{"formula": "cesium molybdenum telluride (Cs2Mo3Te3)", "sg": "No. 187", "xc": "r2SCAN+rVV10", "current spin polarization P (majority minus minority) [%]": 0.0, "root-mean-square Fermi speed ⟨v_F²⟩^(1/2) [10⁵ m/s]": 4.06, "lowest intraband plasma frequency over all polarization directions [eV]": 0.43, "product of bulk resistivity and electron mean free path [10⁻¹⁶ Ω m²]": 60.8, "ρλ figure of merit along the optimum axis [10⁻¹⁶ Ω m²]": 22.0, "resistivity times electron mean free path along the axis where the product is largest [10⁻¹⁶ Ω m²]": 518.9}
{"formula": "Y2Cu2Cd intermetallic", "sg": "No. 65", "xc": "DFT-r2SCAN", "current spin polarization P (majority minus minority) [%]": 0.0}
{"formula": "Ti2Au2Cd5 intermetallic", "sg": "No. 139", "xc": "r2SCAN+rVV10", "current spin polarization P (majority minus minority) [%]": 0.0, "root-mean-square Fermi speed ⟨v_F²⟩^(1/2) [10⁵ m/s]": 7.71, "lowest intraband plasma frequency over all polarization directions [eV]": 3.05, "product of bulk resistivity and electron mean free path [10⁻¹⁶ Ω m²]": 17.5, "ρλ figure of merit along the optimum axis [10⁻¹⁶ Ω m²]": 14.3, "resistivity times electron mean free path along the axis where the product is largest [10⁻¹⁶ Ω m²]": 31.4}
{"formula": "barium magnesium rhodium hydride (BaMg2RhH8)", "sg": "No. 164", "xc": "r2SCAN+rVV10", "current spin polarization P (majority minus minority) [%]": 0.0, "root-mean-square Fermi speed ⟨v_F²⟩^(1/2) [10⁵ m/s]": 5.40, "lowest intraband plasma frequency over all polarization directions [eV]": 2.95, "product of bulk resistivity and electron mean free path [10⁻¹⁶ Ω m²]": 30.6, "ρλ figure of merit along the optimum axis [10⁻¹⁶ Ω m²]": 28.8, "resistivity times electron mean free path along the axis where the product is largest [10⁻¹⁶ Ω m²]": 31.6}
{"formula": "SrPtGa4Si2", "sg": "R-3m", "xc": "r2SCAN+rVV10", "current spin polarization P (majority minus minority) [%]": 0.0, "root-mean-square Fermi speed ⟨v_F²⟩^(1/2) [10⁵ m/s]": 7.37, "lowest intraband plasma frequency over all polarization directions [eV]": 3.42, "product of bulk resistivity and electron mean free path [10⁻¹⁶ Ω m²]": 24.6, "ρλ figure of merit along the optimum axis [10⁻¹⁶ Ω m²]": 21.4, "resistivity times electron mean free path along the axis where the product is largest [10⁻¹⁶ Ω m²]": 35.0}
{"formula": "thorium aluminum carbide (Th2Al2C3)", "sg": "No. 12", "xc": "DFT-r2SCAN", "current spin polarization P (majority minus minority) [%]": 0.0, "lowest intraband plasma frequency over all polarization directions [eV]": 1.29, "maximum plasma frequency over all directions [eV]": 1.98, "product of bulk resistivity and electron mean free path [10⁻¹⁶ Ω m²]": 65.9, "ρλ figure of merit along the optimum axis [10⁻¹⁶ Ω m²]": 43.0, "resistivity times electron mean free path along the axis where the product is largest [10⁻¹⁶ Ω m²]": 109.8}
{"formula": "calcium platinum gold arsenide (Ca3Pt2AuAs3)", "sg": "No. 187", "xc": "r2SCAN+rVV10", "current spin polarization P (majority minus minority) [%]": 0.0, "root-mean-square Fermi speed ⟨v_F²⟩^(1/2) [10⁵ m/s]": 5.64, "lowest intraband plasma frequency over all polarization directions [eV]": 0.99, "product of bulk resistivity and electron mean free path [10⁻¹⁶ Ω m²]": 19.0, "ρλ figure of merit along the optimum axis [10⁻¹⁶ Ω m²]": 13.6, "resistivity times electron mean free path along the axis where the product is largest [10⁻¹⁶ Ω m²]": 97.6}
{"formula": "lithium hafnium hydride (Li2HfH4)", "sg": "No. 166", "xc": "DFT-r2SCAN", "current spin polarization P (majority minus minority) [%]": 0.0}